[DFT (PBEsol)] AuAlMn₃O₈ (space group Cm): magnetization M = 0.68 μB per atom